Calculated properties

Within RPBE, La segregated at the Σ5 (310)[001] symmetric tilt grain boundary in fcc Cu (1 solute atom per 0.81 nm²) (remark: only its sign in r2SCAN was checked against measurements) is found to have a Rice-Wang change in work of separation per solute atom, solute left in its as-cleaved position (negative if embrittling) of -0.39 eV.